DFT results

compound & system & method & remark & lower limit of the common logarithm of the Mo(110)-to-SiO$_{2}$ uptake-rate ratio at 150 °C & lower limit of the common logarithm of the Mo(110)-to-SiO$_{2}$ uptake-rate ratio at 250 °C & orders of magnitude by which uptake on Mo(110) is faster than on SiO$_{2}$ at 150 °C, upper limit & orders of magnitude by which uptake on Mo(110) is faster than on SiO$_{2}$ at 250 °C, upper limit \\
\hline
clean (110) surface of molybdenum in comparison with amorphous SiO$_{2}$ bearing 4.1 OH per square nanometer & initial uptake of Mo(CO)6 after the inhibitor butanoic acid (100 Pa; a layer with a one-molecule gap in each cell wherever it stays), precursor partial pressure 10 Pa & transition-state theory on r2SCAN+rVV10 (no better than guessing on published processes) & this method missed its lab check on sticking probabilities; first steps on ideal surfaces, not a film's selectivity; one patch of a glass that a learned potential made; the limits are for a further step that takes 1 s or no time; the slab has a lower form; this approach missed its lab check on selectivity; uptake on Mo(110) is rough; uptake on SiO2 is rough & 9.5 & 4.7 & 11.1 & 9.7 \\